Relaxed structures from a DFT study of the Al vacancy at the perfect basal screw dislocation in AlN (P63mc)

They can include metastable forms and reference structures, such as a clean host or a free molecule. Learned potentials proposed many of the starting structures, and made any amorphous part.

The defect in the dipole's cell (Al287N288, charge -2, net moment 1 μB), relaxed in r2SCAN:
575
Lattice="16.2484 -14.9327 1.5532 16.1962 14.9327 -1.5536 0 0 12.4276" pbc="T T T"
N 22.709 7.21 -0.615
Al 10.128 7.763 -0.638
Al 22.707 5.316 -0.514
N 11.923 7.163 -0.459
Al 20.919 7.784 -0.46
Al 11.923 10.26 -0.481
N 20.915 4.714 -0.365
Al 11.937 5.275 -0.405
N 17.318 7.18 -0.366
Al 15.523 7.77 -0.369
N 15.531 9.661 -0.369
N 20.927 9.68 -0.442
Al 17.319 10.26 -0.353
N 15.53 4.682 -0.293
Al 17.321 5.285 -0.299
N 17.327 12.154 -0.278
Al 15.528 12.749 -0.254
N 11.922 2.177 -0.178
Al 20.92 2.808 -0.226
N 17.314 2.198 -0.141
Al 15.526 2.786 -0.148
N 15.562 -0.3 0.097
N 20.993 -0.272 0.097
Al 17.352 0.3 0.054
Al 22.815 0.343 0.135
Al 15.564 -2.199 0.247
Al 11.955 0.277 0.152
N 3.78 2.202 0.191
Al 20.977 -2.17 0.305
Al 29.076 2.809 0.281
N 11.961 -2.812 0.36
N 10.2 -0.322 0.353
N 22.756 -2.751 0.471
Al 10.177 -2.209 0.514
Al 7.439 2.781 0.511
Al 22.767 -4.652 0.55
N 25.402 2.466 0.622
N 7.437 4.675 0.563
N 10.161 -5.279 0.656
Al 25.433 5.236 0.72
N 26.384 -5.287 0.865
Al 9.222 5.268 0.927
N 9.21 7.16 0.901
Al 23.638 7.764 0.919
Al 6.53 -4.674 0.956
N 6.521 -2.772 0.976
Al 26.385 -2.099 0.98
N 23.605 4.76 1.034
Al 23.665 2.848 1.112
N 20.011 7.195 1.107
Al 12.829 7.766 1.099
N 12.837 9.649 1.08
Al 20.017 10.261 1.127
N 28.177 -2.795 1.179
Al 4.73 -2.198 1.185
N 9.176 2.173 1.222
N 12.841 4.674 1.176
Al 14.63 5.277 1.243
Al 20.011 5.298 1.187
N 14.625 7.169 1.183
Al 18.217 7.775 1.18
N 18.224 9.669 1.191
Al 14.622 10.258 1.183
Al 6.485 0.319 1.314
N 18.217 4.698 1.262
N 14.634 12.147 1.276
Al 18.225 12.745 1.284
N 4.726 -0.301 1.385
N 26.529 -0.307 1.42
N 14.619 2.186 1.42
N 19.992 2.212 1.351
Al 12.833 2.783 1.36
Al 18.213 2.799 1.39
N 31.811 -0.287 1.473
Al 1.135 0.308 1.484
Al 28.215 0.329 1.503
N 18.254 -0.29 1.626
Al 14.648 0.286 1.632
Al 20.05 0.316 1.604
N 14.673 -12.72 1.725
Al 18.245 -12.13 1.718
N 12.871 -0.315 1.719
N 14.661 -2.794 1.819
Al 18.263 -2.189 1.791
N 23.69 -0.275 1.829
N 28.172 2.243 1.832
Al 4.684 2.805 1.784
N 18.262 -10.232 1.853
Al 14.671 -9.647 1.892
Al 20.053 -9.64 1.922
N 14.668 -7.749 1.933
Al 18.261 -7.16 1.924
N 18.264 -5.265 1.899
Al 14.663 -4.69 1.917
Al 20.063 -4.672 1.949
N 20.052 -2.777 1.858
Al 12.867 -2.214 1.882
Al 9.222 0.262 1.898
N 6.439 2.172 1.938
N 12.885 -10.221 1.988
N 20.055 -7.748 1.993
Al 12.869 -7.171 2.025
N 12.871 -5.276 2.019
N 23.665 -5.281 2.132
N 9.236 -2.788 2.115
Al 23.684 -2.168 2.056
Al 26.381 2.863 2.107
Al 6.506 5.265 2.105
N 9.228 -7.76 2.234
Al 23.666 -7.171 2.194
Al 9.246 -4.694 2.224
N 26.389 4.76 2.261
Al 25.463 -4.678 2.39
N 7.448 -5.258 2.488
N 25.431 -2.813 2.452
Al 7.455 -2.197 2.517
N 10.152 4.67 2.53
N 22.707 7.204 2.501
Al 10.128 7.761 2.469
Al 22.705 5.303 2.589
N 11.924 7.164 2.645
Al 20.918 7.781 2.647
Al 11.933 10.24 2.629
N 3.821 -2.777 2.738
N 7.505 -0.299 2.721
Al 25.392 0.334 2.734
N 22.647 2.206 2.734
N 20.905 4.72 2.745
Al 11.937 5.275 2.7
N 17.317 7.181 2.74
Al 15.522 7.769 2.736
N 15.531 9.659 2.734
N 20.927 9.678 2.664
Al 29.076 -2.167 2.777
Al 10.148 2.787 2.761
N 15.526 4.682 2.812
Al 17.316 5.287 2.805
Al 17.319 10.259 2.752
N 17.329 12.152 2.827
Al 15.531 12.746 2.848
N 11.923 2.177 2.929
Al 20.896 2.817 2.87
N 2.042 -0.29 3.008
N 29.166 -0.285 3.008
Al 3.816 0.311 2.989
N 17.303 2.198 2.962
Al 15.518 2.787 2.956
Al 30.905 0.307 3.058
N 15.548 -0.303 3.2
N 20.906 -0.292 3.209
Al 17.331 0.298 3.151
N 17.356 -12.725 3.254
Al 15.562 -12.133 3.294
Al 11.956 0.276 3.257
Al 22.686 0.321 3.253
N 3.782 2.202 3.3
N 15.573 -10.234 3.431
Al 17.361 -9.645 3.417
Al 17.36 -4.682 3.444
N 17.35 -2.786 3.352
Al 15.559 -2.201 3.353
Al 20.955 -2.19 3.417
Al 29.061 2.78 3.401
N 20.957 -10.233 3.476
N 17.361 -7.75 3.473
Al 15.563 -7.169 3.487
N 15.565 -5.273 3.473
N 20.962 -5.274 3.521
N 11.962 -2.812 3.468
N 10.2 -0.322 3.459
Al 11.975 -9.645 3.579
N 11.963 -7.745 3.59
Al 20.963 -7.166 3.562
Al 11.958 -4.709 3.581
N 22.732 -2.78 3.591
Al 10.177 -2.208 3.62
N 25.375 2.218 3.609
Al 7.44 2.781 3.619
N 22.752 -7.775 3.725
Al 22.76 -4.668 3.661
N 7.438 4.674 3.671
Al 10.151 -7.195 3.766
N 10.161 -5.282 3.765
Al 25.432 5.263 3.829
N 26.384 -5.286 3.972
Al 26.386 -2.222 4.048
N 26.492 -0.396 4.036
Al 9.223 5.266 4.035
N 9.213 7.159 4.009
Al 23.633 7.772 4.025
Al 6.53 -4.674 4.062
N 6.521 -2.772 4.084
N 23.627 4.706 4.127
Al 23.635 2.791 4.174
N 20.007 7.197 4.215
Al 12.833 7.756 4.207
N 12.845 9.635 4.188
Al 20.017 10.258 4.234
N 28.192 -2.82 4.295
Al 4.731 -2.199 4.292
N 9.177 2.173 4.329
N 12.841 4.675 4.283
Al 20.001 5.303 4.291
N 14.628 7.166 4.29
Al 18.214 7.776 4.287
N 18.223 9.669 4.298
Al 14.628 10.25 4.29
Al 6.486 0.319 4.422
N 18.209 4.7 4.368
Al 14.631 5.275 4.351
N 14.647 12.137 4.381
Al 18.226 12.743 4.39
N 4.728 -0.301 4.494
N 14.619 2.186 4.529
N 19.969 2.212 4.453
Al 12.832 2.783 4.468
Al 18.194 2.802 4.494
N 31.819 -0.293 4.579
Al 1.138 0.306 4.592
Al 28.136 0.253 4.58
N 18.204 -0.298 4.73
Al 14.646 0.286 4.74
Al 19.974 0.314 4.7
N 14.672 -12.722 4.838
Al 18.247 -12.131 4.829
N 12.87 -0.314 4.827
N 14.658 -2.797 4.927
Al 18.246 -2.196 4.898
N 23.632 -0.274 4.884
N 28.116 2.172 4.936
Al 4.686 2.805 4.892
N 18.262 -10.233 4.963
Al 14.664 -9.659 5.005
Al 20.052 -9.642 5.031
N 14.662 -7.758 5.043
Al 18.258 -7.164 5.033
N 18.256 -5.271 5.008
Al 14.66 -4.694 5.026
N 20.03 -2.793 4.966
Al 12.866 -2.212 4.989
Al 9.224 0.262 5.005
N 6.441 2.172 5.046
N 12.88 -10.247 5.109
N 20.053 -7.751 5.102
Al 12.86 -7.183 5.138
N 12.868 -5.285 5.131
Al 20.055 -4.683 5.055
Al 23.679 -2.153 5.148
N 23.667 -5.292 5.24
N 9.237 -2.787 5.222
Al 26.314 2.705 5.192
Al 6.507 5.266 5.214
N 9.224 -7.756 5.35
Al 23.667 -7.179 5.301
Al 9.247 -4.692 5.329
N 26.345 4.64 5.344
Al 25.46 -4.685 5.502
N 7.448 -5.255 5.595
N 25.434 -2.81 5.559
Al 7.455 -2.197 5.625
N 10.152 4.669 5.638
N 22.709 7.191 5.598
Al 10.129 7.761 5.577
Al 22.706 5.289 5.678
Al 11.942 10.225 5.738
N 3.822 -2.779 5.846
N 7.506 -0.299 5.829
N 22.624 2.22 5.827
N 20.9 4.724 5.845
Al 11.937 5.274 5.809
N 11.925 7.162 5.753
N 17.319 7.18 5.848
Al 15.523 7.766 5.845
Al 20.919 7.777 5.753
N 15.533 9.656 5.844
N 20.928 9.675 5.772
Al 29.093 -2.194 5.885
Al 10.149 2.787 5.87
N 15.527 4.681 5.921
Al 17.316 5.287 5.916
Al 17.32 10.259 5.86
N 17.331 12.152 5.934
N 11.924 2.179 6.038
Al 20.87 2.829 5.965
Al 15.534 12.744 5.954
N 2.044 -0.292 6.116
N 29.15 -0.311 6.077
Al 3.816 0.31 6.097
Al 30.888 0.297 6.145
N 17.305 2.198 6.076
Al 15.519 2.786 6.067
Al 22.553 0.33 6.222
N 15.543 -0.303 6.314
N 20.826 -0.305 6.286
Al 17.324 0.298 6.27
N 17.355 -12.727 6.364
Al 15.558 -12.137 6.404
Al 11.958 0.278 6.366
N 3.782 2.201 6.407
N 15.571 -10.239 6.542
Al 17.358 -9.647 6.526
N 17.346 -2.787 6.466
Al 15.555 -2.202 6.463
Al 20.942 -2.202 6.513
Al 29.025 2.763 6.499
N 20.958 -10.232 6.585
N 17.358 -7.752 6.583
Al 15.559 -7.175 6.594
N 15.563 -5.277 6.581
N 20.958 -5.275 6.629
Al 17.356 -4.683 6.553
N 11.962 -2.81 6.576
N 10.202 -0.32 6.567
Al 11.938 -9.689 6.681
N 11.941 -7.777 6.698
Al 20.962 -7.167 6.67
Al 11.957 -4.705 6.688
N 22.725 -2.792 6.685
Al 10.177 -2.206 6.727
Al 25.069 0.346 6.728
Al 7.441 2.782 6.726
N 22.753 -7.774 6.835
Al 22.757 -4.674 6.761
N 25.316 2.222 6.833
N 7.439 4.676 6.779
Al 10.147 -7.185 6.877
N 10.16 -5.279 6.873
Al 25.428 5.229 6.928
N 26.387 -5.285 7.082
Al 26.426 -2.226 7.148
N 26.576 -0.431 7.138
Al 9.224 5.269 7.142
N 9.214 7.162 7.117
Al 23.636 7.76 7.126
Al 6.53 -4.673 7.169
N 6.521 -2.772 7.191
N 23.611 4.719 7.231
Al 23.572 2.826 7.301
N 20.01 7.196 7.323
Al 12.835 7.752 7.317
N 12.849 9.628 7.299
Al 20.017 10.259 7.341
N 28.217 -2.842 7.403
Al 4.73 -2.199 7.4
N 9.177 2.174 7.437
N 12.842 4.676 7.392
Al 20.006 5.303 7.402
N 14.63 7.163 7.399
Al 18.216 7.776 7.395
N 18.223 9.67 7.406
Al 14.63 10.249 7.398
Al 6.486 0.32 7.529
N 18.215 4.699 7.476
Al 14.633 5.274 7.46
N 14.652 12.138 7.489
Al 18.224 12.744 7.498
N 4.727 -0.302 7.601
N 14.621 2.188 7.64
N 19.987 2.213 7.567
Al 12.834 2.784 7.578
Al 18.205 2.8 7.607
N 31.808 -0.292 7.676
Al 1.131 0.306 7.694
Al 28.157 0.253 7.668
N 18.217 -0.294 7.848
N 23.581 -0.262 7.77
Al 19.993 0.314 7.824
N 14.646 -12.729 7.938
Al 18.247 -12.131 7.935
N 12.871 -0.313 7.937
Al 14.648 0.288 7.854
N 14.658 -2.797 8.038
Al 18.249 -2.193 8.008
Al 4.686 2.806 7.999
N 18.264 -10.234 8.07
Al 14.649 -9.666 8.107
Al 20.053 -9.64 8.139
N 14.653 -7.764 8.149
Al 18.259 -7.162 8.14
N 18.259 -5.267 8.116
Al 14.658 -4.696 8.133
N 20.036 -2.783 8.079
Al 12.866 -2.209 8.098
Al 9.224 0.263 8.112
N 28.105 2.173 8.054
N 12.859 -10.263 8.209
N 20.054 -7.748 8.212
Al 12.852 -7.193 8.239
N 12.865 -5.292 8.234
Al 20.057 -4.676 8.164
Al 23.693 -2.159 8.215
N 6.44 2.173 8.152
N 23.674 -5.279 8.345
N 9.235 -2.784 8.328
Al 6.508 5.27 8.32
N 9.23 -7.78 8.449
Al 23.67 -7.17 8.409
Al 9.245 -4.686 8.435
Al 26.308 2.703 8.386
N 26.338 4.639 8.46
Al 25.468 -4.668 8.611
N 7.45 -5.263 8.698
N 25.451 -2.784 8.665
Al 7.454 -2.193 8.731
N 10.152 4.67 8.745
N 22.71 7.199 8.704
Al 10.128 7.768 8.685
Al 22.707 5.304 8.794
Al 11.943 10.228 8.843
N 7.506 -0.297 8.936
Al 11.937 5.277 8.917
N 11.923 7.166 8.863
Al 20.919 7.78 8.861
N 20.928 9.677 8.878
N 3.821 -2.779 8.953
Al 29.1 -2.198 8.992
N 22.676 2.238 8.954
Al 10.148 2.789 8.977
N 15.531 4.681 9.03
N 20.911 4.718 8.954
Al 17.32 5.285 9.025
N 17.319 7.18 8.956
Al 15.524 7.767 8.954
N 15.532 9.658 8.954
Al 17.319 10.26 8.968
N 17.328 12.154 9.043
N 11.923 2.178 9.145
Al 20.898 2.818 9.083
Al 15.53 12.746 9.065
N 2.037 -0.291 9.221
N 29.148 -0.307 9.185
Al 3.812 0.311 9.202
Al 30.891 0.3 9.247
N 17.315 2.199 9.187
Al 15.526 2.786 9.176
Al 22.712 0.348 9.3
N 15.555 -0.301 9.425
N 20.935 -0.28 9.381
Al 17.341 0.3 9.387
N 17.348 -12.727 9.465
Al 15.55 -12.138 9.5
Al 11.957 0.278 9.474
N 3.78 2.202 9.512
N 15.568 -10.239 9.64
Al 17.356 -9.646 9.629
N 17.352 -2.782 9.577
Al 15.559 -2.2 9.571
Al 20.967 -2.179 9.614
Al 29.044 2.791 9.598
N 20.96 -10.231 9.691
N 17.358 -7.75 9.688
Al 15.559 -7.172 9.696
N 15.565 -5.275 9.685
N 20.968 -5.263 9.735
Al 17.359 -4.679 9.661
N 11.962 -2.809 9.681
N 10.201 -0.32 9.675
Al 11.933 -9.686 9.786
N 11.94 -7.775 9.804
Al 20.966 -7.159 9.777
Al 11.958 -4.703 9.791
N 22.752 -2.76 9.778
Al 10.177 -2.206 9.835
Al 7.44 2.782 9.832
N 22.755 -7.767 9.941
Al 22.766 -4.657 9.864
N 7.438 4.675 9.885
Al 10.147 -7.181 9.976
N 10.16 -5.276 9.974
Al 25.435 5.277 10.033
N 25.356 2.262 10.06
N 26.385 -5.276 10.191
Al 9.222 5.27 10.248
N 9.211 7.163 10.222
Al 23.634 7.772 10.235
Al 6.531 -4.674 10.274
N 6.521 -2.772 10.296
Al 26.432 -2.205 10.278
N 23.623 4.747 10.347
N 20.012 7.194 10.429
Al 12.831 7.761 10.427
N 12.842 9.64 10.413
Al 20.017 10.261 10.448
N 28.22 -2.843 10.501
Al 4.729 -2.198 10.506
N 26.646 -0.44 10.522
N 9.175 2.174 10.543
Al 23.594 2.863 10.456
N 12.842 4.675 10.498
Al 20.013 5.298 10.511
N 14.627 7.167 10.506
Al 18.218 7.775 10.502
N 18.224 9.67 10.513
Al 14.624 10.256 10.507
Al 6.484 0.32 10.635
N 18.221 4.696 10.584
Al 14.632 5.276 10.567
N 14.639 12.147 10.599
Al 18.223 12.745 10.606
N 4.725 -0.301 10.706
Al 25.238 0.52 10.685
N 14.621 2.187 10.745
N 20.01 2.212 10.677
Al 12.834 2.784 10.683
Al 18.223 2.796 10.716
N 31.8 -0.288 10.787
Al 1.128 0.307 10.802
Al 28.233 0.304 10.799
Al 20.071 0.315 10.934
N 14.653 -12.726 11.041
Al 18.245 -12.131 11.038
N 12.873 -0.314 11.043
N 18.267 -0.287 10.953
N 23.61 -0.263 10.952
Al 14.65 0.288 10.96
N 14.66 -2.795 11.143
Al 18.267 -2.186 11.113
Al 4.684 2.806 11.104
N 18.263 -10.232 11.173
Al 14.66 -9.655 11.208
Al 20.053 -9.638 11.244
Al 18.262 -7.158 11.244
N 18.267 -5.262 11.221
Al 14.661 -4.692 11.237
N 20.058 -2.767 11.183
Al 12.867 -2.211 11.204
Al 9.222 0.262 11.219
N 28.147 2.226 11.159
N 12.874 -10.239 11.305
N 14.66 -7.755 11.253
N 20.056 -7.746 11.316
Al 12.86 -7.178 11.338
N 12.868 -5.282 11.335
Al 20.066 -4.665 11.271
Al 23.7 -2.168 11.339
N 6.439 2.173 11.258
N 9.236 -2.786 11.434
Al 6.507 5.269 11.425
N 9.228 -7.748 11.547
Al 23.67 -7.162 11.516
N 23.674 -5.265 11.452
Al 9.246 -4.69 11.544
Al 26.376 2.873 11.538
N 26.39 4.767 11.544
Al 25.473 -4.656 11.727
N 7.448 -5.255 11.806
N 25.451 -2.772 11.789
Al 7.454 -2.196 11.838
N 10.152 4.67 11.85
N 7.504 -0.299 12.042
N 3.82 -2.777 12.059
Al 29.082 -2.181 12.098
N 22.692 2.222 12.078
Al 10.148 2.788 12.083
N 2.037 -0.289 12.327
N 29.145 -0.287 12.331
Al 3.813 0.311 12.309
Al 30.897 0.307 12.374
N 17.351 -12.726 12.571
Al 15.557 -12.134 12.605
N 15.571 -10.234 12.745
Al 17.359 -9.644 12.734
N 17.358 -2.781 12.677
N 20.958 -10.231 12.796
N 17.361 -7.748 12.792
Al 15.564 -7.167 12.802
N 15.568 -5.27 12.791
N 20.97 -5.262 12.841
Al 17.363 -4.677 12.765
Al 11.975 -9.635 12.888
N 11.962 -7.737 12.908
Al 20.966 -7.158 12.882
Al 11.958 -4.708 12.899
N 22.754 -7.769 13.044
Al 10.151 -7.19 13.09
